With VASP (RPBE), we obtain for the Pt3Sn/Ru(0001) slab strained by +1% and held at 150 °C a lowest exchange energy E_ex with the second layer of 1.03 eV, a metal–CO stretching frequency for on-top CO of 454 1/cm, a ν_C–O (on-top CO) of 2063 1/cm, a desorption temperature (T_d) of 168 K and a fractional coverage of CO of 0.00 ML.

Calculations on Os3Pt/Os(0001), 150 °C, 100 Pa with RPBE yield a lowest exchange energy E_ex with the second layer of 1.27 eV, an activation barrier for the O + H reaction of 1.70 eV and an OH + H reaction barrier of 0.94 eV.

With our DFT code (PBE), we obtain for Ru3Au on Ru(0001) at a strain of −1%, a temperature of 150 °C and a pressure of 100 Pa a lowest exchange energy E_ex with the second layer of 2.07 eV, an activation barrier for the O + H reaction of 1.57 eV, an OH + H reaction barrier of 1.19 eV and a cleaning time (log10 of the value in seconds) of 5.30.

With our DFT code (PBE), we obtain for Pt(111), 25 °C, 100 Pa a lowest exchange energy E_ex with the second layer of 0.00 eV, an OH + H reaction barrier of 0.24 eV and a cleaning time (log10 of the value in seconds) of 4.56.